{"compound": "LaNb2O6", "space_group": "C2/m", "system": "(1 1 0) surface, 14.7 Å film", "method": "HSE", "remark": "doubtful: it includes the strain energy of another functional's geometry", "γ_surf [J m-2]": 0.51}
{"compound": "Ag3Bi3ZrS8", "space_group": "R-3m", "system": "neutral Ag-on-S antisite (5-fold site), 30-atom cell, from the pure elements", "method": "GAM", "remark": "doubtful: it includes the strain energy of another functional's geometry", "formation energy [eV]": 2.25}
{"compound": "CoNi2Ga3", "space_group": "P4/mmm", "system": "(1 1 0) surface, 8.0 Å film", "method": "HSE", "remark": "doubtful: it includes the strain energy of another functional's geometry", "γ_surf [J m-2]": 1.45}
{"compound": "HfNbIn", "space_group": "I4mm", "method": "HSE", "calculated band gap Eg [eV]": 0.00}
{"compound": "Ta3TiV2C6", "space_group": "P3m1", "system": "substitutional silicon impurity at the carbon site (site 2 of 6), 1 in 24", "method": "GGA-PBEsol", "substitution energy [eV]": 3.61}
{"compound": "BaMg3La2", "space_group": "P4/mmm", "system": "(1 0 1) surface, 11.4 Å film", "method": "PET-MAD-S 1.6 (machine-learned potential)", "γ_surf [J m-2]": 0.77}
{"compound": "Sc2FeSiSn", "space_group": "C2/m", "system": "neutral silicon interstitial, 30-atom cell", "method": "SG4", "DOS within ~0.4 eV of EF [states/eV per atom]": 0.667}
{"compound": "WMo2Cr", "space_group": "P4/mmm", "system": "(110) surface, 4.3 Å film", "method": "r2SCAN+rVV10", "DOS within ~0.2 eV of EF [states/eV per atom]": 1.021}
{"compound": "Rh3Ni", "space_group": "I4/mmm", "system": "neutral Rh vacancy (site 1 of 2), 32-atom cell", "method": "PBEsol+DMFT", "largest paramagnetic-state d-shell local moment at long times [Bohr magnetons]": 0.359, "largest instantaneous d-electron local moment [Bohr magnetons]": 1.309}
{"compound": "Hf6CuTe2", "space_group": "P-62m", "system": "(10-10) surface, 13.0 Å film", "method": "vdW-DF3-opt1", "WF [eV]": 3.93}
{"compound": "Rb2CrH5", "space_group": "P4/mmm", "method": "r²SCAN", "remark": "not the ground state", "calculated largest gap near EF [eV]": 1.909, "calculated E_LUMO − E_HOMO [eV]": 1.909}
{"compound": "Mg3PtAl3Ge2", "space_group": "P-62m", "system": "(10-10) surface, 5.8 Å film", "method": "HSE", "remark": "doubtful", "WF [eV]": 4.20}
{"compound": "Cs2BiF6", "space_group": "P-3m1", "system": "neutral cesium-site vacancy, 27-atom cell", "method": "r²SCAN", "remark": "doubtful: the average over energy may be far from the value at the Fermi level itself, and can even change the other way", "DOS within ~0.4 eV of EF [states/eV per atom]": 0.316}
{"compound": "Mg3Au2In", "space_group": "P4/mmm", "system": "(1 0 1) surface, 9.5 Å film", "method": "GGA-PBEsol", "WF [eV]": 3.94}
{"compound": "LuMnRuSi2", "space_group": "I-4m2", "method": "PET-OMat-S (machine-learned potential)", "B0 [GPa]": 145}
{"compound": "Pd3Ni5Ge4", "space_group": "Pm", "system": "neutral carbon in an interstitial position, 24-atom cell", "method": "SG4", "DOS within ~0.4 eV of EF [states/eV per atom]": 0.481}